Computed values

r2SCAN+rVV10//rev-vdW-DF2 gives the reaction RhCp(CO)2* + O* → Rh(CO)2* + cyclo[CH(O)CHCHCHCH]* on Rh(211) (remark: this method puts whole depositions too far uphill; a bond is so stretched that an adsorbate may be little more than its pieces; the slab's lower magnetic state isn't used) an energy of reaction with all species adsorbed separately of 0.74 eV. r2SCAN on HSE06 geometries gives an In_Hf-F_O pair in monoclinic hafnium oxide (charge +1, spin 1/2, on the O site with 3 Hf at a mean 2.08 Å, about C1 symmetry, nucleus: O with 2 Hf at 2.14 to 2.26 Å and 1 In at 2.20 Å, with the most spin) a ¹⁷O quadrupole coupling constant of -11.3 MHz and a ∫(ρ↑ − ρ↓) dV over the atom's Voronoi cell of 0.695 electrons. r2SCAN on HSE06 geometries predicts that a Zr_La-F_O pair in A-lanthanum oxide (charge -1, spin 1/2, on the O site with 6 La at a mean 2.73 Å, about C1 symmetry, nucleus: La with 6 O at 2.35 to 2.93 Å and 1 F at 2.77 Å, with the most spin) (remark: the cell is far too small for this state; the isotropic part lacks core polarization) has an isotropic part of the ¹³⁹La hyperfine tensor of 40.4 MHz and a lanthanum-139 axial hyperfine parameter b (with A∥ = a + 2b) of 7.72 MHz. HSE06 on r2SCAN geometries gives an O atom (bonded to 3 In; to 4 In without the defect; 3.25 Å from the defect) at interstitial H (charge +1; as a hydroxyl; nearest metals In at 2.7 Å, In at 2.7 Å, In at 2.8 Å, Ga at 3.1 Å and In at 3.5 Å) in amorphous indium gallium oxide with an atomic In:Ga ratio of 3:1 (remark: such values missed their lab check; a learned potential made the glass) a ¹⁷O quadrupolar coupling constant C_Q of 4.30 MHz. PBEsol predicts that the band of the rock of CH3 bonded to N (mixed with the rock of CH3 bonded to C; the higher in wavenumber of 2 such; 2 modes per cell) at the reacting site before the step (O)2Hf(NEtMe)2* + H2O → (O)2Hf(NEtMe)(OH)* + HNEtMe (earlier: Hf(NEtMe)4 binds at O-H and loses NEtMe as HNEtMe, then the grafted group loses NEtMe as HNEtMe to another O-H) on amorphous SiO2 with a surface OH density of 4.1 nm⁻² (lateral cell size 1.5 nm²) (remark: not checked against measurements; one small patch, and a learned potential made the glass) has an IIR per cell (E ⊥ surface) of 27 km/mol. LC-ωPBE-D3(BJ)/SMD//B3LYP-D4 gives the aqueous cleavage of the Si-O bond of Si(OH)3-OH by water (helped by NH4⁺) (3 further explicit waters, etchant at 1 mol/L, an alternative to the lowest path found, associative path) (remark: this method missed its lab check) a free energy of activation ΔG_act (25 °C, max. rise from reactants or any prior minimum) of 89.4 kJ/mol. CCSD(T)//ωB97X-D3(BJ) predicts that gaseous PdCp(allyl) (name: (allyl)(cyclopentadienyl)palladium) (remark: not checked against measurements) has a vertical ionization energy of 7.24 eV, an adiabatic ionization energy (AIE) of 6.98 eV, an adiabatic electron affinity EA_ad (anion undergoes rearrangement) of 0.32 eV and a vertical detachment energy (VDE) of the structurally rearranged anion of 1.22 eV. rev-vdW-DF2 predicts that Hf(cyclo[C(CH2)CHCHCHCH])(MeCp) adsorbed on Hf/N-terminated HfN(100) (remark: an adsorbate's ring lies on the surface, and has nearly left its metal) has a net Bader charge of the adsorbate of -0.80 e, a work function change upon adsorption at one adsorbate per 1.54 nm² of 0.11 eV and a maximum harmonic vibrational wavenumber of the adsorbate of 3147 1/cm. r2SCAN gives tetragonal MoSi2(110) ∥ TiN(001) coincidence interface with Si on an Mo site (antisite defect on the most open Mo site, 1.06 nm² of interface per antisite atom, 6:12 commensurate surface cells, in-plane rotation 1.7°, TiN strained 2.7% and -3.8%) (remark: not checked against measurements; an idealized interface, with no sites tried inside the TiN) a bulk-to-segregation-site energy difference for the solute, substitutional in bulk MoSi2 as reference (negative = exothermic segregation) of -3.36 eV. PBE0-D3(BJ) on r2SCAN+rVV10 geometries predicts that the reaction Si-O + NH3 → Si-NH2 + H-O of one molecule with one Si-O bond in amorphous-phase Zn2SiO4 (one representative site: d(Si–O) = 1.61 Å, attacked Si neighbors 4 O, leaving O neighbors 1 Si + 2 Zn, ∠Si–O–X = 108°, 143° from this bond) (remark: a learned potential made the glass; the attacked bond doesn't fully break) has a computed zone-center band gap of the transition-state supercell of 4.54 eV and a computed Γ–Γ gap of the periodic cell in the product configuration of 4.77 eV. HSE06 on r2SCAN geometries predicts that a Zn atom (bonded to 4 O; 3.33 Å from the defect) at an O vacancy with one H 4.1 Å away (charge -1; as H on metal; the missing O was bonded to 2 In and 2 Zn; the metals nearest to the vacant site are Zn at 1.6 Å, In at 1.8 Å, In at 2.5 Å, In at 3.1 Å and Zn at 3.3 Å) in amorphous indium zinc oxide with an atomic In:Zn ratio of 1:1 (remark: such values missed their lab check; a learned potential made the glass; metals trap two of the electrons, and in HSE06 such forms are almost never as stable as charge +1) has a C_Q (e²qQ/h) of ⁶⁷Zn of 16.5 MHz. transition-state theory on r2SCAN+rVV10 predicts that a single Zn adatom on W(100) (remark: this method missed its lab check on barriers; the slab's magnetism may be an artefact) has a hopping rate per path in the second easiest direction at 25 °C of 0.0043 s⁻¹, a hopping rate per path in the second easiest direction at 100 °C of 4.9 s⁻¹, a hopping rate per path in the second easiest direction at 250 °C of 15000 s⁻¹ and a hopping rate per path in the second easiest direction at 400 °C of 1.3e+06 s⁻¹. HSE06 predicts that an O_i-Mg_Si pair in 4H-silicon carbide (4H, quasi-cubic Si site, q = +1, S = 1/2, approx. C1 symmetry) has a sum of C atomic spin populations of 0.91 electrons, a sum of Mg atomic spin populations of 0.06 electrons, a sum of O atomic spin populations of 0.00 electrons and a sum of Si atomic spin populations of 0.03 electrons. r2SCAN+rVV10 predicts that WF6 adsorbed on InP(100)-(2×2), ending in P dimers with one H each (coverage 0.72 per nm², intact) has a shortest bond from adsorbate W to surface P of 2.66 Å and a largest Δd(W-F) on adsorption of 0.099 Å. ωB97M-V//ωB97X-D3(BJ) gives the gas-phase protolysis WH(NH2)Cp2 + NH3 → W(NH2)2Cp2 + H2 (remark: this method missed its lab check on transition metals' reaction enthalpies) a H(products) − H(reactants) at 298 K of 45.9 kJ/mol, a molar Gibbs energy change on reaction at 100 °C and a pressure of 1 bar of 62.3 kJ/mol, a molar Gibbs energy change on reaction at 200 °C and a pressure of 1 bar of 66.2 kJ/mol, a molar Gibbs energy change on reaction at 300 °C and a pressure of 1 bar of 69.7 kJ/mol and a molar Gibbs energy change on reaction at 400 °C and a pressure of 1 bar of 72.9 kJ/mol. LDA gives In-substituted polar orthorhombic HfO2 with In on 6.25% of cation sites and 1.56% of the O sites vacant to compensate it (Hf30In2O63 SQS supercell, one configuration, matched to the polar phase's (001) plane at 0% biaxial strain, own lowest-energy orientation) (remark: not checked against measurements) a total energy difference with respect to the Pca2_1 ferroelectric film of 0.0 meV per formula unit.